Formula & Space group & System & Method & Remark & Result \\
\hline
aluminum nitride & P6$_{3}$mc & Zn_Al at the PSF on the (11-20) plane, displacement vector 1/2[1-101], charge state -1 & PBEsol on r2SCAN geometries & not checked against measurements & E$_{seg}$ at the site nearest the fault plane, negative for binding -0.243 eV \\
ruthenium metal & P6$_{3}$/mmc & silicon on a ruthenium site at a coherent twin boundary (CTB) on (10-11) & r²SCAN & not checked against measurements & ΔE$_{seg}$ (smaller-volume site in the fault plane, negative = segregation favored) -0.792 eV \\
Ta in place of one Si atom 3.0 Å below the Co/Si-terminated CoSi(100) surface & - & - & RPBE on rescaled rev-vdW-DF2 geometries & the same calculation in rev-vdW-DF2 missed its lab check on pure metals & ΔE$_{seg}$ (this site minus the equivalent site at 4.4 Å depth) -0.08 eV \\
scandium trialuminide & Pm-3m & Cr substituting for Sc at the (111) antiphase boundary, 1/2[1-10] translation across the fault plane & PBEsol on r2SCAN geometries & not checked against measurements; the reference site may not be converged; this method finds another magnetic state & E$_{seg}$ at the site nearest the fault plane, negative for binding -0.536 eV \\
molybdenum & Im-3m & Y_Mo at the unstable stacking fault along the 1/2[11-1] slip path on (112) & PBEsol on r2SCAN geometries & not checked against measurements & E$_{seg}$ at the site nearest the fault plane, negative for binding -0.830 eV \\
boron nitride & F-43m & B-site Ca at the (111) ISF, net charge -1 e & r²SCAN & not checked against measurements & dopant segregation energy at the site closest to the fault plane, taken from the side of the polar fault with the lower dopant energy, negative values meaning segregation is favored -0.960 eV \\
indium(III) antimonide & F-43m & hydrogen interstitial at an intrinsic-type stacking fault with (111) fault plane, net charge +1 e & HSE06 on r2SCAN geometries & not checked against measurements; the cell has little or no gap & minimum segregation energy over sites in the planar fault, for the side of the polar fault on which the defect has the lower energy, negative if bound to the fault -0.035 eV \\
silicon carbide & F-43m & lithium interstitial at an intrinsic-type stacking fault with (111) fault plane, net charge +1 e & r2SCAN (VASP) & not checked against measurements; uncertain by about 0.01 eV from the potential step across the fault & minimum segregation energy over sites in the planar fault, for the side of the polar fault on which the defect has the lower energy, negative if bound to the fault 0.241 eV; dopant segregation energy at the most favorable site near the fault, taken from the side of the polar fault with the lower dopant energy, negative values meaning segregation is favored 0.002 eV \\
gold & Fm-3m & Au-site Mg at the (111) ISF & r2SCAN (VASP) & not checked against measurements & E$_{seg}$ at the site nearest the fault plane, negative for binding -0.010 eV \\
gallium(III) phosphide & F-43m & yttrium on a gallium site at a coherent twin boundary (CTB) on (111), rotational twin, defect charge q = 0 & HSE06 on r2SCAN geometries (VASP) & not checked against measurements & E$_{seg}$ at the site nearest the fault plane, negative for binding -0.057 eV; ΔE$_{seg}$ (most favorable site near the fault, negative = segregation favored) -0.116 eV \\
gallium(III) arsenide & F-43m & Fe substituting for Ga at the (110) antiphase boundary, after a lateral shift from the ideal structure, charge state 0 & PBEsol on r2SCAN geometries & not checked against measurements; a structure wasn't relaxed in its final electronic state & E$_{seg}$ at the site nearest the fault plane, negative for binding 0.042 eV; ΔE$_{seg}$ (most favorable site near the fault, negative = segregation favored) -0.122 eV \\
zirconium & P6$_{3}$/mmc & Ta replacing Zr at the I$_{2}$ fault, (0001) plane, & RPBE on r2SCAN geometries & not checked against measurements & E$_{seg}$ at the site nearest the fault plane, negative for binding -0.112 eV \\
IrSi(011) slab with one Al atom substituted at the Ir site 0.8 Å below its Si-terminated surface & - & axis convention b < a < c & rev-vdW-DF2 & this method missed its lab check on pure metals; reference state: a whole plane shifted sideways, so it may depend on the slab's size & ΔE$_{seg}$ (this site minus the equivalent site at 3.5 Å depth) -0.29 eV \\
C in place of one Ta atom 0.6 Å below the N-terminated ε-TaN(10-11) surface & - & C relaxes off the site & RPBE on rescaled rev-vdW-DF2 geometries & the same calculation in rev-vdW-DF2 missed its lab check on pure metals; reference state: metastable, as a structure with a displaced host atom lies over 1 eV lower & ΔE$_{seg}$ (this site minus the equivalent site at 3.7 Å depth) -4.53 eV \\
Ge & Fd-3m & Ga on Ge's site at the intrinsic stacking fault on (111), charge -1 & PBEsol on rescaled r2SCAN geometries (VASP) & not checked against measurements & E$_{seg}$ at the site nearest the fault plane, negative for binding 0.026 eV; ΔE$_{seg}$ (most favorable site near the fault, negative = segregation favored) 0.010 eV \\
elemental silver & Fm-3m & tungsten on a silver site at a coherent twin boundary (CTB) on (111) & RPBE on r2SCAN geometries & not checked against measurements & E$_{seg}$ at the site nearest the fault plane, negative for binding 0.031 eV; ΔE$_{seg}$ (most favorable site near the fault, negative = segregation favored) 0.011 eV \\
ruthenium aluminide & Pm-3m & substitutional W on the Al site at the [001](110) unstable stacking fault & RPBE on r2SCAN geometries & not checked against measurements; the reference site may not be converged; the straight path's top, though a path that relaxes sideways is lower & E$_{seg}$ at the site nearest the fault plane, negative for binding 0.839 eV; ΔE$_{seg}$ (most favorable site near the fault, negative = segregation favored) 0.019 eV \\
copper & Fm-3m & osmium at a substitutional copper site at the extrinsic stacking fault on the (111) plane & r²SCAN & not checked against measurements & E$_{seg}$ at the site nearest the fault plane, negative for binding 0.036 eV; ΔE$_{seg}$ (most favorable site near the fault, negative = segregation favored) 0.014 eV \\
platinum & Fm-3m & Pt-site Cd at the (111) ISF & PBEsol on r2SCAN geometries & not checked against measurements & E$_{seg}$ at the site nearest the fault plane, negative for binding -0.111 eV \\
substitutional In on the Rh site 0.8 Å below the Si-terminated (011) surface of MnP-type RhSi & - & indexed with b < a < c, In off-site after relaxation & RPBE on rescaled rev-vdW-DF2 geometries & the same calculation in rev-vdW-DF2 missed its lab check on pure metals; reference state: a whole plane shifted sideways, so it may depend on the slab's size & ΔE$_{seg}$ (this site minus the equivalent site at 3.3 Å depth) -1.13 eV \\
tungsten & Im-3m & Zn_W at the unstable stacking fault along the 1/2[1-11] slip path on (110) & PBEsol on r2SCAN geometries & not checked against measurements; the reference site may not be converged & E$_{seg}$ at the site nearest the fault plane, negative for binding -0.709 eV \\
aluminum arsenide & F-43m & Al-site Sn at the (111) ISF, net charge +1 e & HSE06 on r2SCAN geometries & not checked against measurements & dopant segregation energy at the site closest to the fault plane, taken from the side of the polar fault with the lower dopant energy, negative values meaning segregation is favored 0.024 eV; dopant segregation energy at the most favorable site near the fault, taken from the side of the polar fault with the lower dopant energy, negative values meaning segregation is favored 0.014 eV \\
silicon & Fd-3m & scandium at a substitutional silicon site at the extrinsic stacking fault on the (111) plane, net charge -1 e & PBEsol on rescaled r2SCAN geometries (VASP) & not checked against measurements; a lower structure may be missing & E$_{seg}$ at the site nearest the fault plane, negative for binding -0.367 eV \\
nickel monoaluminide & Pm-3m & Sc substituting for Ni at the (112) antiphase boundary, 1/2[11-1] translation across the fault plane & RPBE on r2SCAN geometries & not checked against measurements; the reference site may not be converged; may be too low, as whole planes slid & E$_{seg}$ at the site nearest the fault plane, negative for binding -1.169 eV \\